| Formula | Case | Functional | Remark | ⁶¹Ni isotropic hyperfine coupling constant a_iso [MHz] |
|---|---|---|---|---|
| GaN | Ni(Ga) defect, charge 0, spin 3/2, about C3v symmetry, nucleus: Ni with 4 N at 1.94 to 1.95 Å, part of the defect and with the most spin | HSE | transition-metal guests' couplings missed their lab check; much of the isotropic part may be the PAW potential's error; the orbital term is left out, and may be large | 61.8 |